Simulation summary

[B3LYP-D4/C-PCM] intermediate in the aqueous oxidation of the Si-C bond of Si(OH)F2-CH3 (a cluster model of a low-k organosilicate) by H2SO5, 3 further explicit waters, etchant at 1 mol/L, its parts already together, multistep oxidation; at this point: adduct: Si-C bond distance (bond to the leaving group) = 1.857 angstrom
[B3LYP-D4/C-PCM] first transition state in the aqueous cleavage of the Si-C bond of Si(OH)3-CF3 (a cluster model of a low-k film, as made or after a plasma) by HF2⁻, 3 further explicit waters, etchant at 1 mol/L, associative path; at this point: Si-F forms and H transfer: Si-C bond distance (bond to the leaving group) = 1.954 angstrom, magnitude of the imaginary frequency ν‡ = 158 cm^-1, incipient Si–F bond length = 2.221 angstrom, bond angle between the attacking and departing groups = 175 °
[B3LYP-D4/C-PCM] first transition state in the aqueous oxidation of the Si-C bond of Si(OSiH3)2(OH)-CH3 (a cluster model of a low-k organosilicate) by HO2⁻, 3 further explicit waters, etchant at 1 mol/L, multistep oxidation; at this point: Si-O forms: Si-C bond distance (bond to the leaving group) = 1.851 angstrom, magnitude of the imaginary frequency ν‡ = 111 cm^-1, incipient Si–O bond length = 2.449 angstrom, bond angle between the attacking and departing groups = 81 °
[ωB97X-D3(BJ)] intermediate species in the vapor-phase reaction between In(CH3)3 and Si2Cl6 that yields In(SiCl3)(CH3)2 and SiCl3CH3, singlet, whose only reacting bonds are the old Si-Si and the new Si-C: silicon–carbon distance for the bond that the reaction forms = 1.90 angstrom, Mayer bond order for the silicon–carbon bond established in the course of the reaction = 1.04